Computed values

We ran r²SCAN+U on MnHfO₃ (space group R3̄) and found that its square root of the c-axis mean-square displacement (MSD) of Mn at 298 K is 0.083 Å, its square root of the mean-square displacement (MSD) of Mn along an axis normal to c at 298 K is 0.080 Å, its square root of the c-axis mean-square displacement (MSD) of Hf at 298 K is 0.069 Å, its square root of the mean-square displacement (MSD) of Hf along an axis normal to c at 298 K is 0.062 Å, its square root of the c-axis mean-square displacement (MSD) of O at 298 K is 0.083 Å and its square root of the mean-square displacement (MSD) of O along an axis normal to c at 298 K is 0.077 Å.